Computed values

clean NiSi(010) surface (indexed in Pnma with b as the shortest axis), surface Ni atom (bonded to 4 Si, and to Cl of the adsorbate; 0.2 Å above the adsorbate-free surface's top heavy atom) beside reacted AlMe2Cl (split into CH3AlCl (on Ni and Si) and CH3 (on Si)), areal coverage of 0.89 per square nanometer | PBEsol ΔSCF on r2SCAN+rVV10 geometries (remark: its lab check passed, but had no case like this; the thin slab distorts; the surface is metastable, as it has a lower form; other products may be lower) | binding energy offset of the nickel 2p3/2 photoemission peak from the substrate's own peak: -0.89 eV